Compound	System	Functional	Remark	Result
α-cristobalite SiO2(101) surface with 4.9 single silanol groups per nm²	O atom (in C4H11O2Si; bonded to C and Si; accepting an H bond from O; one of 2 alike) of the adsorbed product of the step O-Si(OEt)3* → O-SiH(OEt)2* + MeCH=O (earlier: Si(OEt)4 binds at O-H and loses OEt as EtOH), surface coverage 0.61 nm⁻²	HSE06 ΔSCF on r²SCAN+rVV10 geometries	its lab check passed, but had no case like this; the product may have lower forms	binding energy Eb of the oxygen 1s level with respect to the vacuum level of the surface without adsorbates (calibrated to one measured line) 538.26 eV; EB(O 1s) − EB(substrate O 1s) 0.31 eV
reaction Al(EtCp)(CH3)2* → Al(CH3)2* + (EtCp)* on Al-terminated Ni2Al3(10-11)	-	harmonic transition-state theory on RPBE//rev-vdW-DF2	-	log10 of the reverse rate coefficient in s⁻¹ per surface site at 300 °C, for unit coverages of the reacting species 4.5; log10 of the reactive sticking coefficient at 300 °C -5.8
CHF3 on the chlorinated (-111) surface of monoclinic HfO2, carrying 2.3 terminal and 6.9 bridging Cl per nm²	molecular adsorption, coverage 0.76 nm⁻²	r²SCAN+rVV10	not checked against measurements	E_slab+ads − E_slab − E_ads,free -0.26 eV
transition state 2 for oxidative attack of aqueous H2O2 on the Si-Ge bond of the SiGe model cluster Si(GeH3)(OH)2-GeH3	6 further explicit waters, etchant at 1 mol/L, multistep oxidation; at this point: Ge-O forms, Si-Ge breaks, O-O breaks and 2 H transfers	ωB97M-V/SMD//B3LYP-D4	-	WBI(Si–Ge_leaving) 0.66; intrinsic atomic orbital partial charge on the central silicon atom 1.32 e; charge of the departing Ge atom in the intrinsic atomic orbital basis 0.11 e
bare Al(111) surface	ordered monolayer of the phosphonic acid C11H25O4P (R-PO(OH)2 → RPO3H* + ½ H2, R = 11-hydroxyundecyl), coverage 4.84 molecules nm⁻², 1 per surface cell	rev-vdW-DF2	this kind of calculation missed its lab check	film thickness from the topmost atom of the uncoated substrate to the topmost atom of the monolayer, ignoring hydrogen 15.5 Å
rearranged form of fluorinated α-Al2O3(1-102), with terminal F and bridging F, after adsorbing 3.3 HF per nm²	reaction HF(g) → HF(surface, split or whole), in-plane supercell area: 1.22 nm2	HSE06//r²SCAN+rVV10	not checked against measurements; a rebuilt layer, which a real surface needn't reach	coverage-averaged reaction energy, 0 → this coverage -1.32 eV; mean energy change of the reaction on going from 1.6 nm⁻² to this coverage -1.40 eV
pristine GaAs(110)	N atom (bonded to 2 C and Si, and to Ga of the surface) of intact adsorbed SiMe2(NMe2)2, surface coverage 0.74 nm⁻²	HSE06 ΔSCF on r²SCAN+rVV10 geometries	not checked against measurements	N 1s photoemission peak shift on the binding-energy scale, taking N coordinated to 2 C and one Si in vapor-phase SiMe2(NMe2)2 as zero 0.71 eV
germanium vacancy close to the interface between SiO2 and Si0.75Ge0.25(110) strained to the Si lattice constant	2.9 Å into Si0.75Ge0.25 from interface no. 1, site having 1 Ge and 3 Si atoms as bonding partners	HSE06	one site in one model; not converged with the cell's size; this method missed its lab check	ε(0/-1) − E_VBM, Si0.75Ge0.25 0.49 eV; CTL (0/-1) depth below the Si0.75Ge0.25 CBM 0.40 eV; (0/-1) charge transition level above the VBM of amorphous SiO2 4.31 eV; EC − Et (0/-1, a-SiO2) 3.17 eV